Simulation summary

Task: estimate the PET-MAD-S 1.6+D3(BJ) (machine-learned potential) result for Pt2 Si2 Ti1 Zr1 in Pmn2₁.
Answer: minimum optical phonon frequency ω_min at the Γ point (imaginary modes negative) 75.72 cm-1

Q: What does PET-OMat-S (machine-learned potential) give for Co3 Ir2 in Immm?
A: The minimum optical phonon frequency ω_min at the Γ point (imaginary modes negative) is 115.3 cm-1.

Q: What does PET-MAD-S 1.6 (machine-learned potential) give for Hf1 N5 Ti2 Zr2 in I4/mmm?
A: The minimum optical phonon frequency ω_min at the Γ point (imaginary modes negative) is 81.43 cm-1.

Q: What does PBE give for S1 Se2 Y2 in P6̄m2?
A: The minimum optical phonon frequency ω_min at the Γ point (imaginary modes negative) is -40.32 cm-1.

Q: What does PET-OMAD-S+D3(BJ) (machine-learned potential) give for Bi2 S1 Te2 in R3̄m?
A: The minimum optical phonon frequency ω_min at the Γ point (imaginary modes negative) is 43.10 cm-1.

Q: What does SevenNet-l3i5 (machine-learned potential) give for Cu2 In1 La1 O4 in C2/m?
A: The minimum optical phonon frequency ω_min at the Γ point (imaginary modes negative) is 77.57 cm-1.

Q: What does PBE+D3(BJ) give for Bi1 Cl1 In1 P1 in R3m?
A: The minimum optical phonon frequency ω_min at the Γ point (imaginary modes negative) is 56.63 cm-1.

Q: What does PBE give for Ir1 Ni1 Si2 in Pmc2₁?
A: The minimum optical phonon frequency ω_min at the Γ point (imaginary modes negative) is 115.4 cm-1.

Task: estimate the SevenNet-l3i5 (machine-learned potential) result for C2 Ta1 V1 in P4/mmm.
Answer: minimum optical phonon frequency ω_min at the Γ point (imaginary modes negative) 113.0 cm-1

Q: What does PET-OMat-S (machine-learned potential) give for Mo1 N2 W1 in P6₃/mmc?
A: The minimum optical phonon frequency ω_min at the Γ point (imaginary modes negative) is 96.80 cm-1.

Task: estimate the PBE+D3(BJ) result for S4 Sn1 V1 in P2/m.
Answer: minimum optical phonon frequency ω_min at the Γ point (imaginary modes negative) -68.11 cm-1

Q: What does PBEsol give for Co1 Nb1 Pb1 in F4̄3m?
A: The minimum optical phonon frequency ω_min at the Γ point (imaginary modes negative) is 182.2 cm-1.

Task: estimate the PET-OMat-S (machine-learned potential) result for Au1 Cu1 Sn2 in P6̄m2.
Answer: minimum optical phonon frequency ω_min at the Γ point (imaginary modes negative) 42.97 cm-1

Q: What does MACE-MPA-0 (machine-learned potential) give for Ge4 Sc1 Ta1 in F222?
A: The minimum optical phonon frequency ω_min at the Γ point (imaginary modes negative) is 77.27 cm-1.

Task: estimate the PET-MAD-S 1.6 (machine-learned potential) result for Ge1 Pd1 Pt1 Si1 in Pmn2₁.
Answer: minimum optical phonon frequency ω_min at the Γ point (imaginary modes negative) 62.10 cm-1

Q: What does PBEsol give for Ge1 Si1 Ti2 in C2/m?
A: The minimum optical phonon frequency ω_min at the Γ point (imaginary modes negative) is 80.35 cm-1.

Task: estimate the PET-OMat-S (machine-learned potential) result for Ge4 Mn1 Ta1 in C2/m.
Answer: minimum optical phonon frequency ω_min at the Γ point (imaginary modes negative) 120.0 cm-1

Task: estimate the SevenNet-0 (machine-learned potential) result for VCrSe2 in P-3m1 (remark: not the ground state).
Answer: minimum optical phonon frequency ω_min at the Γ point (imaginary modes negative) 132.5 cm-1

Q: What does PET-MAD-S 1.6 (machine-learned potential) give for La2Pd4CdPb in P-3m1?
A: The minimum optical phonon frequency ω_min at the Γ point (imaginary modes negative) is 47.82 cm-1.

Task: estimate the MACE-MPA-0+D3(BJ) (machine-learned potential) result for Pt1 S4 Sn1 in P2/m.
Answer: minimum optical phonon frequency ω_min at the Γ point (imaginary modes negative) 97.07 cm-1

Task: estimate the SevenNet-0+D3(BJ) (machine-learned potential) result for Ga5 In1 Te6 in Cm.
Answer: minimum optical phonon frequency ω_min at the Γ point (imaginary modes negative) 30.28 cm-1

Task: estimate the PBE result for In2Ga3P5 in Imm2.
Answer: minimum optical phonon frequency ω_min at the Γ point (imaginary modes negative) 59.41 cm-1

Task: estimate the PBEsol result for Co1 Fe1 Ni1 in P3m1.
Answer: minimum optical phonon frequency ω_min at the Γ point (imaginary modes negative) 98.74 cm-1

Task: estimate the PBEsol result for Se1 Te1 Zn2 in P3m1.
Answer: minimum optical phonon frequency ω_min at the Γ point (imaginary modes negative) 41.37 cm-1

Q: What does PBEsol give for Al1 Cr1 Mo1 in I4mm?
A: The minimum optical phonon frequency ω_min at the Γ point (imaginary modes negative) is 205.9 cm-1.

Q: What does SevenNet-0+D3(BJ) (machine-learned potential) give for MoSeTe in R3m?
A: The minimum optical phonon frequency ω_min at the Γ point (imaginary modes negative) is 95.64 cm-1.

Q: What does PBE+D3(BJ) give for Hf1 S1 Se3 Zr1 in Pm?
A: The minimum optical phonon frequency ω_min at the Γ point (imaginary modes negative) is 64.28 cm-1.

Q: What does MACE-MPA-0 (machine-learned potential) give for Si4 Ti1 V1 in F222?
A: The minimum optical phonon frequency ω_min at the Γ point (imaginary modes negative) is 187.8 cm-1.

Q: What does LDA give for O2 S1 Te1 Zr2 in P2₁?
A: The minimum optical phonon frequency ω_min at the Γ point (imaginary modes negative) is 109.8 cm-1.

Q: What does SevenNet-l3i5 (machine-learned potential) give for HfSiC2 in R3m?
A: The minimum optical phonon frequency ω_min at the Γ point (imaginary modes negative) is 141.0 cm-1.

Task: estimate the SevenNet-l3i5 (machine-learned potential) result for Co1 Hf1 Ni1 Si2 in I4̄m2.
Answer: minimum optical phonon frequency ω_min at the Γ point (imaginary modes negative) 106.1 cm-1

Task: estimate the PET-OMat-S+D3(BJ) (machine-learned potential) result for Ga1 In3 S1 Se3 in Pm.
Answer: minimum optical phonon frequency ω_min at the Γ point (imaginary modes negative) 32.95 cm-1